DFT results

- magnesium boronitride (P4/mmm, No. 123), +1.2% strain applied along the [110] axis: hybrid DFT (HSE06) computed min. direct gap 1.410 eV
- ZrHf2O6 (Cm, No. 8): hybrid DFT (HSE06) computed min. direct gap 5.828 eV